We ran r²SCAN+rVV10 with HSE06 band edges on Fm-3m SrO(100) on F-43m InP(100) and found that its VBM of the film relative to the substrate is -2.11 eV and its CBM of the film relative to the substrate is 1.28 eV.